First-principles data

r2SCAN+rVV10 predicts that K4CuAgAs2 in C2/m has a mean on site force constant (K) of 29 N/m, a mean on site force constant (Cu) of 82 N/m, a mean on site force constant (Ag) of 75 N/m and a mean on site force constant (As) of 98 N/m.